Simulation summary

- KBH4 (P42/nmc), (100) surface, 9.3 Å film: DFT-PBEsol γ_surf 0.2 J/m²
- Ta₂AlC MAX phase, (112̄0) surface, 6.1 Å film: hybrid DFT (HSE06) (remark: doubtful) electronic DOS in a window of about ±0.2 eV centered on the Fermi energy 0.328 states/eV per atom
- HfZr (P-6m2), under +3% of biaxial strain in the (0001) plane: DFT-PBEsol electronic DOS in a window of about ±0.4 eV centered on the Fermi energy 1.029 states/eV per atom
- barium strontium calcium telluride (BaSrCa₂Te₈) (P422, #89): TPSS (remark: doubtful: it includes the strain energy of another functional's geometry) energy of mixing ΔE_mix (reference states: BaCaTe₄ and SrCaTe₄, both in space group P4/nbm) 2.399 meV atom⁻¹